Task: estimate the r2SCAN+rVV10 result for the etch step (*O)3Si(OH) + HF(g) → (*O)2SiF(OH) + *OH (HF breaking the Si-O back bond, with a neighbouring group of the surface as the proton's relay) on amorphous SiO2 with 1.4 free OH per nm² (at the Si that starts bonded to O at 1.62, O at 1.64, O at 1.64 and O at 1.66 Å, whose 1.64 Å bond breaks, 1.45 nm² cell) (remark: one patch of a glass that a learned potential made; one site of one small amorphous model; other bonds change too; the product has a lower form; the surface is metastable, as it has a lower form; charges from the smooth valence density).
Answer: total Bader charge of the gas-derived atoms in the adsorbed product state -0.20 e